DFT (PBEsol) gives the band of the bend of OH bonded to Hf (mixed with the Hf-O stretch of OH bonded to Hf; bend of OH bonded to Hf and Si; one mode per cell) at the reacting site after the step Hf-O-H* + SiCl4 → Hf-O-SiCl3* + HCl (earlier: HfCl4 binds at O-H and loses Cl as HCl, then H2O replaces the grafted group's Cl with OH, releasing HCl (three times)) on low-cristobalite SiO2(101) (single-silanol coverage: 4.9 nm⁻²) (1.6 nm² surface cell) (remark: not checked against measurements; a dipole slope is far from the other methods'; the product may have lower forms; less sure, as it couples to atoms that were held) an infrared band strength per cell for out-of-plane polarisation of 9.5 km/mol. rev-vdW-DF2 gives the band of the Si-H stretch of SiH3 bonded to Si (the higher in wavenumber of 2 such; one mode per cell) at the reacting site after the step Si2H6(g) → Si2H5* + H* (at the two atoms of one dimer (bare Si and bare C)) on bare silicon (001) surface with a 2×1 reconstruction (2.4 nm² surface cell) (remark: not checked against measurements; the product may have lower forms) an infrared band strength per cell for out-of-plane polarisation of 0.8 km/mol. rev-vdW-DF2 predicts that the band of the rock of NH2 bonded to Hf and Si (mixed with the twist of NH2 bonded to Hf and Si; one mode per cell) at the reacting site after the step N-H* + Hf(OMe)4 → N-Hf(OMe)3* + MeOH on β-Si3N4(0001) (NH2: 6.0 nm⁻², NH: 6.0 nm⁻²) (1.5 nm² surface cell) (remark: not checked against measurements; the product may have lower forms; less sure, as it couples to atoms that were held) has an infrared band strength per cell for out-of-plane polarisation of 0.0 km/mol. DFT (PBEsol) predicts that the band of the O-H stretch of hydrogen-bonded OH bonded to two Al (the higher in wavenumber of 2 such; one mode per cell) at the reacting site after the step O-H* + Hf(MeCp)2Me(OMe) → O-Hf(MeCp)2(OMe)* + CH4 on hydroxylated α-Al2O3(0001), with 15.3 bridging OH per nm² (1.4 nm² cell) (remark: not checked against measurements; the product may have lower forms; rough, from few k-points) has an infrared band strength per cell, summed over the two in-plane axes of 160 km/mol.